Computed values

pristine Cu(111), surface Cu atom (bonded to 9 Cu, and to Cl of the adsorbate; level with the adsorbate-free surface's top heavy atom; one of 4 alike) beside reacted POCl3 (split into Cl2OP (on Cu) and Cl (on Cu)), coverage 1.14 per nm² by r2SCAN ΔSCF on r2SCAN+rVV10 geometries (remark: its lab check passed, but had no case like this; other products may be lower) → BE(Cu 2p3/2) relative to the Fermi edge with single-line experimental calibration 932.60 eV, ΔBE(Cu 2p3/2) vs. the substrate peak -0.21 eV, initial-state part of BE(Cu 2p3/2) − BE(substrate Cu 2p3/2) -0.35 eV, ΔBE_final(Cu 2p3/2) vs. substrate peak 0.14 eV